Computed values

With PET-OMat-S (machine-learned potential), we obtain for Zr3TiMo4Ge4 (Pm) a volume of 17.2 Å³ per atom.

Calculations on antimony on the selenium site (site 2 of 4) in Ta2WMoSe8 (P-6m2) (1 in every 32 substituted) with optB88-vdW yield a density of states within about 0.4 eV of the Fermi level of 0.476 states/eV per atom.

Calculations on the (110) facet of KNaPdSe2 (Cmc21) (3.6 Å thin film) with r²SCAN yield an electron affinity of 2.47 eV.

Calculations on TaNi3 (R-3m) with r2SCAN+rVV10 yield a formation energy of -0.30 eV per atom.

With GGA-PBEsol, we obtain for a neutral W vacancy (next to 2 Se, 4 Te and 2 W) in a sheet of W2SeTe3 (36-atom cell, from the pure elements) a formation energy of 2.13 eV.

With GGA-PBEsol, we obtain for the (10-10) facet of NiAs-type BaO (16.2 Å thin film) a surface energy of 0.65 J/m².

Calculations on an atomically thin sheet of Hf3S2SeTe3 (R3) (4-layer) with mBEEF yield an ionization potential of 5.03 eV.

Calculations on a neutral P vacancy (site 3 of 3) in Ga7AlP6As2 (Cmm2) (32-atom cell) with HSE yield a calculated widest gap near the Fermi level of 0.606 eV and a calculated gap between filled and empty levels of 0.000 eV.

With LDA, we obtain for niobium on the tin site in CoSn2 (I4/mcm) (6.25% Nb doping) a density of states within about 0.4 eV of the Fermi level of 0.618 states/eV per atom.

Calculations on copper on the magnesium site (site 2 of 2) in Mg2Cd3Zn3S8 (Pm) (1 in every 4 substituted) with N12 (remark: doubtful: the moment doesn't fit the electron count, so bands are partly filled on this k-mesh) yield a net spin moment of the cell of 0.773 μB and a largest spin moment on one atom of 0.259 μB.

With r²SCAN, we obtain for a neutral zinc monovacancy (site 5 of 5) in Hg2Zn5S6Te (R3m) (cell size N_atoms = 42) a mean outward shift of the defect site's first shell of neighbours of -0.222 Å and a largest shift of a host atom of 0.283 Å.

Calculations on Ta2NbIr (P42/mmc) with r²SCAN yield a density of states within about 0.4 eV of the Fermi level of 0.570 states/eV per atom.

With GGA-PBEsol, we obtain for the (100) facet of Ti7Rh (Immm) (7.7 Å thin film) a density of states within about 0.2 eV of the Fermi level of 1.531 states/eV per atom.

Calculations on α-YSF (P4/nmm) with HSE yield a lattice constant a of 3.769 Å and a lattice constant c of 6.818 Å. In experiments on YSF (P4/nmm), a = 3.77, c = 6.8 Å (α (PbFCl type), X-ray powder diffraction).

Calculations on magnesium on the silicon site (9-fold site) in Nb5Si3 (Fmmm) (1 in every 12 substituted) with r2SCAN+rVV10 yield a density of states within about 0.4 eV of the Fermi level of 0.354 states/eV per atom.

With r2SCAN+D3(BJ), we obtain for the (100) facet of RbSr2BiO5 (Immm) (4.2 Å thin film) an ionization potential of 4.37 eV.